Crystal	Case	Theory	Remark	Result
inward migration of N at the TaSi2(10-12) surface with Si termination	1.0 N atoms/nm², from its most stable site on the surface to that up to 2.15 Å deep	RPBE + harmonic transition-state theory on rescaled rev-vdW-DF2 geometries and vibrations	not checked against measurements	log10 k (k in s⁻¹) at 200 °C -10.6; log10 k (k in s⁻¹) at 300 °C -6.5; log10 k (k in s⁻¹) at 400 °C -3.6
MgSiO3 in the amorphous state	reaction Mg-O + HF → Mg-F + H-O of one molecule with one Mg-O bond, at one 2.02 Å bond picked for a low product, with the attacked Mg bonded to 5 O, and the leaving O to 1 Si and 2 Mg at angles of 91° and 137° to the bond	transition-state theory on r2SCAN+rVV10	not checked against measurements; a learned potential made the glass; other bonds change too; may be several orders of magnitude too high; the search is unsure in glasses with a metal; rough, as the saddle's unstable mode wasn't resolved; a higher saddle may lie on the way; no tunnelling or back reaction	log10 rate coefficient (s⁻¹, molecule already at the bond, 25 °C) -4.8
outward diffusion of H at the Al-terminated γ-TiAl(110) surface	indices of the four-atom cell, 1.5 H atoms/nm², from its most stable site up to 2.15 Å deep to that on the surface, no tunneling	RPBE + harmonic transition-state theory on rescaled rev-vdW-DF2 geometries and vibrations	not checked against measurements	log10 k (k in s⁻¹) at 200 °C 7.7; log10 k (k in s⁻¹) at 300 °C 8.6; log10 k (k in s⁻¹) at 400 °C 9.2
outward diffusive transport of nitrogen at the aluminum termination of θ-CuAl2(001)	the most weakly bound atom of an adsorbed layer of 9.6 N atoms/nm² (7 per cell), with the others left on the surface, from its most stable site up to 2.15 Å deep to that on the surface	BEEF-vdW + harmonic transition-state theory on rescaled rev-vdW-DF2 geometries and vibrations	not checked against measurements; the layer reconstructs the surface, and other reconstructions may be lower; a whole plane shifted sideways, so it may depend on the slab's size; metastable, as a structure with another adatom moved lies lower; a lower route may have been missed	log10 k (k in s⁻¹) at 200 °C 2.4; log10 k (k in s⁻¹) at 300 °C 4.3; log10 k (k in s⁻¹) at 400 °C 5.6
H migration at Ir(111) (toward the bulk)	the most weakly bound atom of an adsorbed layer of 15.5 H atoms/nm² (9 per cell), with the others left on the surface, from its most stable site on the surface to that up to 2.15 Å deep, no tunneling	BEEF-vdW + harmonic transition-state theory on rescaled rev-vdW-DF2 geometries and vibrations	not checked against measurements; a lower route may have been missed; rough, as the saddle is mainly a motion of other atoms	log10 k (k in s⁻¹) at 200 °C 2.3; log10 k (k in s⁻¹) at 300 °C 4.2; log10 k (k in s⁻¹) at 400 °C 5.6
P-doped amorphous SiO2 (PSG) with eight Si atoms for every P atom (simulation cell Si32P4O74)	reaction Si-O + HF → Si-F + H-O of one molecule with one Si-O bond, at one 1.63 Å bond picked for a low transition state, with the attacked Si bonded to 4 O, and the leaving O to 2 Si at an angle of 127° to the bond	transition-state theory on r2SCAN+rVV10	not checked against measurements; the glass is a bond-switching model; may be several orders of magnitude too high; no tunnelling or back reaction	log10 rate coefficient (s⁻¹, molecule already at the bond, 25 °C) -1.6; reaction rate per bond at 25 °C in equilibrium with a gas reservoir at 1 bar (log10 of the value in s⁻¹) -1.7
the gas-phase reaction SiFI3 → SiFI + I2	-	transition-state theory on ωB97M-V//PBE0-D3(BJ) with Lindemann falloff	this method missed its lab check on main-group rates; spin-contaminated	log10(k_uni/s⁻¹) at 300 °C, 100 Pa N2 buffer gas -14.5
near-surface diffusion of H deeper into Ni/Si-terminated NiSi(111)	axes b < a < c, 1.3 H atoms/nm², from its most stable site up to 2.15 Å deep to that 2.15 to 4.3 Å deep, no tunneling	r2SCAN+rVV10 + harmonic transition-state theory on rescaled rev-vdW-DF2 geometries and vibrations	not checked against measurements	log10 k (k in s⁻¹) at 200 °C 9.1; log10 k (k in s⁻¹) at 300 °C 9.8; log10 k (k in s⁻¹) at 400 °C 10.3
gas-phase reaction Al(C2H5)2(EtCp) → AlH(C2H5)(EtCp) + C2H4	-	transition-state theory on ωB97M(2)//PBE0-D3(BJ) with Lindemann falloff	the same calculation in ωB97M-V missed its lab check on main-group rates	log10(k_uni/s⁻¹) at 300 °C, 100 Pa N2 buffer gas -2.4
outward diffusion of B at the Mo(110) surface	1.8 B atoms/nm², from its most stable site up to 2.15 Å deep to that on the surface	BEEF-vdW + harmonic transition-state theory on rescaled rev-vdW-DF2 geometries and vibrations	not checked against measurements	log10 k (k in s⁻¹) at 200 °C 8.4; log10 k (k in s⁻¹) at 300 °C 9.2; log10 k (k in s⁻¹) at 400 °C 9.8
diffusion of subsurface O toward the Rh(111) surface	1.8 O atoms/nm², from its most stable site 2.15 to 4.3 Å deep to that up to 2.15 Å deep	rev-vdW-DF2 + harmonic transition-state theory	-	log10 k (k in s⁻¹) at 200 °C -6.0; log10 k (k in s⁻¹) at 300 °C -2.6; log10 k (k in s⁻¹) at 400 °C -0.2
outward diffusion of O at the ferromagnetic Co(0001) surface	2.1 O atoms/nm², from its most stable site up to 2.15 Å deep to that on the surface	rev-vdW-DF2 + harmonic transition-state theory	-	log10 k (k in s⁻¹) at 200 °C 12.5; log10 k (k in s⁻¹) at 300 °C 12.5; log10 k (k in s⁻¹) at 400 °C 12.6
amorphous SiBCN with 8% H (modelled as Si28B24N54C8H10)	reaction B-C + NH3 → B-NH2 + H-C of one molecule with one B-C bond, at one 1.62 Å bond picked as typical, with the attacked B bonded to 2 N and 1 C, and the leaving C to 3 B and 1 Si at angles of 104°, 113° and 133° to the bond	transition-state theory on r2SCAN+rVV10	not checked against measurements; the glass is a bond-switching model; other bonds change too; this glass's gap and easiest reactions may be those of defects; may be several orders of magnitude too high; includes the molecule's move from another atom, where it may react more easily; no tunnelling or back reaction	log10 rate coefficient (s⁻¹, molecule already at the bond, 25 °C) -34.1
diffusion of subsurface O toward the Ta(110) surface	1.6 O atoms/nm², from its most stable site 2.15 to 4.3 Å deep to that up to 2.15 Å deep	r2SCAN+rVV10 + harmonic transition-state theory on rescaled rev-vdW-DF2 geometries and vibrations	-	log10 k (k in s⁻¹) at 200 °C -3.4; log10 k (k in s⁻¹) at 300 °C -0.6; log10 k (k in s⁻¹) at 400 °C 1.4
inward diffusion of C at the Ru/Si-terminated CsCl-type RuSi(110) surface	1.4 C atoms/nm², from its most stable site on the surface to that up to 2.15 Å deep	rev-vdW-DF2 + harmonic transition-state theory	not checked against measurements	log10 k (k in s⁻¹) at 200 °C 2.2; log10 k (k in s⁻¹) at 300 °C 4.1; log10 k (k in s⁻¹) at 400 °C 5.4
organosilicate glass (SiCOH) with two methyl groups to three Si (modelled as Si27C18O45H54)	reaction Si-O + HF → Si-F + H-O of one molecule with one Si-O bond, at one 1.63 Å bond picked as typical, with the attacked Si bonded to 3 O and 1 C, and the leaving O to 2 Si at an angle of 145° to the bond	transition-state theory on r2SCAN+rVV10	not checked against measurements; the glass is a bond-switching model; may be several orders of magnitude too high; no tunnelling or back reaction	log10 rate coefficient (s⁻¹, molecule already at the bond, 25 °C) -10.0; reaction rate per bond at 25 °C in equilibrium with a gas reservoir at 1 bar (log10 of the value in s⁻¹) -10.5
outward diffusion of N at the Si-terminated hexagonal MoSi2(10-11) surface	1.4 N atoms/nm², from its most stable site up to 2.15 Å deep to that on the surface	rev-vdW-DF2 + harmonic transition-state theory	not checked against measurements	log10 k (k in s⁻¹) at 200 °C 11.3; log10 k (k in s⁻¹) at 300 °C 11.6; log10 k (k in s⁻¹) at 400 °C 11.8
gas-phase reaction Ti(CH3CH(CH3)O)4 → TiH(CH3CH(CH3)O)3 + CH3C(CH3)O	-	transition-state theory on ωB97M-V//PBE0-D3(BJ) with Lindemann falloff	this method missed its lab check on main-group rates; the saddle lies below the separated products	log10(k_uni/s⁻¹) at 300 °C, 100 Pa N2 buffer gas -3.5
amorphous As2Se3	reaction As-As + H2O → As-OH + H-As of one molecule with one As-As bond, at one 2.52 Å bond picked for a low transition state, with the attacked As bonded to 2 Se and 1 As, and the leaving As to 2 Se and 1 As at angles of 86° and 96° to the bond	transition-state theory on r2SCAN+rVV10	not checked against measurements; a learned potential made the glass; other bonds change too; may be several orders of magnitude too high; the highest of 2 saddles; no tunnelling or back reaction	log10 rate coefficient (s⁻¹, molecule already at the bond, 25 °C) 2.5
SiN:H (amorphous, H content 20 at.%, model Si44N62H26)	reaction Si-H + NH3 → Si-NH2 + H2 of one molecule with one Si-H bond, at one 1.46 Å bond picked as typical, with the attacked Si bonded to 1 H and 3 N, and the leaving H to 1 Si	transition-state theory on r2SCAN+rVV10	not checked against measurements; the glass is a bond-switching model; may be several orders of magnitude too high; no tunnelling or back reaction	log10 rate coefficient (s⁻¹, molecule already at the bond, 25 °C) -30.9; reaction rate per bond at 25 °C in equilibrium with a gas reservoir at 1 bar (log10 of the value in s⁻¹) -30.9
amorphous hydrogenated silicon carbonitride (a-SiCN:H) containing 21 at.% hydrogen (Si46N32C26H28 model)	reaction Si-H + H2O → Si-OH + H2 of one molecule with one Si-H bond, at one 1.46 Å bond picked as typical, with the attacked Si bonded to 1 H and 3 N, and the leaving H to 1 Si	transition-state theory on r2SCAN+rVV10	not checked against measurements; the glass is a bond-switching model; other bonds change too; this glass's gap and easiest reactions may be those of defects; may be several orders of magnitude too high; no tunnelling or back reaction	log10 rate coefficient (s⁻¹, molecule already at the bond, 25 °C) -19.1; reaction rate per bond at 25 °C in equilibrium with a gas reservoir at 1 bar (log10 of the value in s⁻¹) -22.1
gas-phase reaction SiH2Br2 → SiBr2 + H2	-	transition-state theory on PBE0-D3(BJ) with Lindemann falloff	the same calculation in ωB97M-V missed its lab check on main-group rates	log10(k_uni/s⁻¹) at 300 °C, 100 Pa N2 buffer gas -12.0
near-surface diffusion of H deeper into Al/Rh-terminated RhAl(110)	the most weakly bound atom of an adsorbed layer of 10.6 H atoms/nm² (8 per cell), with the others left on the surface, from its most stable site on the surface to that up to 2.15 Å deep, no tunneling	BEEF-vdW + harmonic transition-state theory on rescaled rev-vdW-DF2 geometries and vibrations	not checked against measurements; rough, as the saddle is mainly a motion of other atoms	log10 k (k in s⁻¹) at 200 °C 0.4; log10 k (k in s⁻¹) at 300 °C 2.6; log10 k (k in s⁻¹) at 400 °C 4.1
HfO2 in the amorphous state	reaction Hf-O + H2O → Hf-OH + H-O of one molecule with one Hf-O bond, at one 1.92 Å bond picked for a low transition state and for a low product, with the attacked Hf bonded to 7 O, and the leaving O to 2 Hf at an angle of 113° to the bond	transition-state theory on r2SCAN+rVV10	not checked against measurements; a learned potential made the glass; other bonds change too; may be several orders of magnitude too high; the search is unsure in glasses with a metal; the attacked bond doesn't fully break; no tunnelling or back reaction	log10 rate coefficient (s⁻¹, molecule already at the bond, 25 °C) 11.0; reaction rate per bond at 25 °C in equilibrium with a gas reservoir at 1 bar (log10 of the value in s⁻¹) 11.0